Sr2AgCu3As4 [C222], Cu-site Au (4-fold site), 1 in every 9 substituted; TASK; D(E) averaged from about 0.4 eV below to about 0.4 eV above EF: 0.322 states/eV per atom
NbMoHfTiO8 [P2]; LDA; D(E) averaged from about 0.4 eV below to about 0.4 eV above EF: 0.344 states/eV per atom; electron spin polarization in an energy window around EF: 52.82 %; maximum spin magnetic moment on a single atom: 1.256 μ_B
Mg4Au2In [R-3m]; GGA-PBEsol; D(E) averaged from about 0.4 eV below to about 0.4 eV above EF: 0.326 states/eV per atom
Cu2Al3 [P-3m1], Al-site Ta (6-fold site), 1 in every 27 substituted; OFR2; D(E) averaged from about 0.4 eV below to about 0.4 eV above EF: 0.329 states/eV per atom